Calculated properties

1. PdCu (C2/m), on the lattice of PdAu: r2SCAN (remark: without LO-TO splitting) ω_max(Γ) 128 cm^-1
2. YAsTe (P4/nmm), at 4.5 GPa: vdW-DF2 lowest ω_opt(Γ) (< 0 if imaginary) -36.41 cm^-1
3. 3R-MoS2 (R3m), -2.4% biaxial strain in the (0001) plane: r2SCAN+D3(BJ) ΔE vs. the undeformed cell 20.02 meV atom⁻¹, average in-plane stress (tensile positive) -7.579 GPa
4. BeOsSn intermetallic (I4mm, #107): HSE06 computed band gap 0.50 eV
5. SrYAl4 (F-43m), -1% biaxial strain in the (110) plane: r2SCAN+SOC DOS within ~0.2 eV of EF 0.538 states/eV per atom, ΔE vs. the undeformed cell 1.971 meV atom⁻¹, average in-plane stress (tensile positive) -1.544 GPa
6. ZnHg5S2Te4 (P3m1, #156): Stillinger-Weber (force field) second-order elastic constant C44 15.41 GPa, Poisson's ratio (Voigt–Reuss–Hill average) 0.350, isotropic aggregate VP 3.056 km s⁻¹, S-wave velocity of the polycrystalline material 1.467 km s⁻¹, elastic-constant Debye temperature TD 158.7 K
7. PdSeO4 (C2/c, #15): r2SCAN (remark: doubtful: it relaxed to a cell whose proportions differ from the given one's by over 8%) computed band gap 1.69 eV
8. TaAu intermetallic (Cmcm, #63): r2SCAN+rVV10 computed band gap 0.00 eV
9. TiAs (P63/mmc), +4.5% uniaxial strain along [11-20], other dimensions held: HSE06 computed band gap 0.00 eV
10. FeCo4Mn intermetallic (P6/mmm, #191), +2.4% uniaxial deformation along [0001]: PBEsol (remark: doubtful) mean lateral strain ε_lat -0.261 %
11. FePt2Hg intermetallic (P4/mmm, #123), in the unit cell of FePt2Zn: LDA (VWN) magnetic moment per atom 0.83 μB per atom
12. GaAl2B2N5 (R3m, #160): r2SCAN mean atomic volume 8.8 Å^3/atom
13. Mg3ZnO4 (C2/m), at 4.5 GPa: PBEsol (remark: without LO-TO splitting) ω_max(Γ) 567 cm^-1
14. CuAlS2 (P63/mmc), +1.2% uniaxial strain along [11-20]: vdW-DF-C09 ΔE vs. the undeformed cell 0.830 meV atom⁻¹, uniaxial stress (tension positive) 1.196 GPa
15. WAlS4 (P21/c): PBEsol mean interatomic distance between sulfur and its 3 nearest neighbouring atoms 2.386 Å
16. VPt intermetallic (P4/mmm, #123), +2% [001] uniaxial strain, lateral dimensions fixed: HSE06 lowest ω_opt(Γ) (< 0 if imaginary) 163.0 cm^-1
17. Si5C (I-4m2, #119), +0.75% isotropic strain within the (001) plane: PBEsol DOS within ~0.2 eV of EF 0.060 states/eV per atom, ΔE vs. the undeformed cell 1.102 meV atom⁻¹, average in-plane stress (tensile positive) 1.474 GPa
18. V2MoIr intermetallic (Fm-3m, #225): r2SCAN mean atomic volume 13.9 Å^3/atom
19. ordered In0.25Ga0.75P (P3m1, #156), -3.6% isotropic strain within the (10-10) plane: r2SCAN computed Eg^dir 0.804 eV
20. NaAg3SnSe4 (P-43m): r2SCAN (remark: doubtful) conduction-band effective mass 0.28 m₀
21. ordered GaSb0.2As0.8 (I-4, #82): LDA S-wave velocity of the polycrystalline material 2.799 km s⁻¹, elastic-constant Debye temperature TD 323.9 K
22. molybdenum nitride Mo2N (R-3m, #166): M11-L computed band gap 0.00 eV; vs expt.: Mo2N (phase not stated): band gap 0 eV (a metal, no gap)
23. magnesium gallium oxide MgGa4O7 (C2/c, #15), at a pressure of 1.5 GPa: MACE-MPA-0+D3(BJ) (machine-learned potential) mean atomic volume 12.3 Å^3/atom
24. palladium zinc arsenide PdZnAs (F-43m, #216): MACE-MPA-0 (machine-learned potential) maximum zone-centre vibrational frequency of the computational cell 167.2 cm^-1